Calculated properties

We ran DFT (r2SCAN) on tetragonal Ca₅Bi₂O₂ (P4/mmm, no. 123) and found that its elastic constant C33 is 108.5 GPa, its elastic constant C44 is 35.55 GPa, its Poisson's ratio (Hill average) is 0.236, its longitudinal speed of sound in a polycrystal is 4.554 km/s, its transverse speed of sound in a polycrystal is 2.679 km/s and its elastic Debye temperature is 305.6 K. We ran DFT-PBEsol on the (110) surface of CaAgGa4 (C2/m) (5.1 Å film) and found that its surface energy is 0.76 J/m2. We ran DFT (r2SCAN) on the neutral Vac_V defect (site 3 of 3) in monoclinic KV₅S₈ (C2/m, no. 12) (28-atom cell) and found that its mean outward shift of the defect site's first shell of neighbours is 0.047 Å and its largest shift of a host atom is 0.230 Å. When the neutral V_Ga defect (next to 1 Ga, 2 S and 1 Te) in a sheet of Ga₂TeS (32-atom cell) is calculated with r2SCAN+D3(BJ)-ATM (remark: doubtful), the work function is 5.74 eV. We ran HSEsol on the Cd_Ru defect in B2 RuAl (1 in 16) and found that its density of states within about 0.4 eV of the Fermi level is 0.455 states/eV per atom. When hexagonal RuCu(112̄0) (P6̄m2, no. 187) (7.8 Å film) is calculated with DFT (r2SCAN), the surface energy is 2.21 J/m2. When the neutral V_Fe defect (next to 8 Fe) in cubic Fe₃Ir (Fm3̄m, no. 225) (32-atom cell) is calculated with DFT-PBEsol, the density of states within about 0.4 eV of the Fermi level is 0.919 states/eV per atom, the spin polarisation near the Fermi level is 0.48 %, the net spin moment of the cell is 67.17 μB and the largest spin moment on one atom is 2.780 μB. When cubic PtBiSe (P2₁3, no. 198) is calculated with HISS, the density of states within about 0.4 eV of the Fermi level is 0.348 states/eV per atom. We ran DFT (r2SCAN) on Hf substituting for Y in YRh3Cu2 (P6/mmm) (1 in 6) and found that its density of states within about 0.4 eV of the Fermi level is 0.884 states/eV per atom. When In substituting for Si (4-fold site) in Ca2Rh4AlSi3 (C222) (1 in 9) is calculated with DFT (r2SCAN), the substitution energy is 0.64 eV. When the neutral V_Sb defect (site 4 of 5) in trigonal InSb₅Te₉ (P3m1, no. 156) (45-atom cell, from the pure elements) is calculated with r2SCAN+D3(BJ), the formation energy is 1.70 eV. When hexagonal LaIrSn(101̄0) (P6̄2m, no. 189) (19.3 Å film) is calculated with SG4, the work function is 2.73 eV. When the neutral V_As defect in monoclinic TeAsI (P2₁/m, no. 11) (24-atom cell) is calculated with HSE06+D3(BJ), the calculated widest gap near the Fermi level is 1.303 eV and the calculated gap between filled and empty levels is 0.000 eV. When the neutral V_Te defect (6-fold site) in a sheet of Bi₂Sb₂S₃Te₃ (20-atom cell) is calculated with hybrid DFT (HSE06), the calculated widest gap near the Fermi level is 0.674 eV and the calculated gap between filled and empty levels is 0.217 eV. We ran r2SCAN+D4 on monoclinic Ag₄Cd₈Tl₄S₁₅Cl (Cm, no. 8) (remark: doubtful) and found that its largest spin moment on one atom is 0.021 μB. When the Pd_Rh defect (site 4 of 4) in tetragonal W₂Rh₉Zn (P4/mmm, no. 123) (5.56% Pd) is calculated with hybrid DFT (HSE06), the density of states within about 0.4 eV of the Fermi level is 0.485 states/eV per atom.